Calculated properties

formula, space group, theory, "electrons per atom (filled shells, Ga 4s)", "band centre from the Fermi level (filled shells, Ga 4s) [eV]", "electrons per atom (filled shells, Ga 4p)", "band centre from the Fermi level (filled shells, Ga 4p) [eV]"
tetragonal CrRh4IrGa2, P4/mmm, r²SCAN, 1.2, -7.34, 2.2, -4.03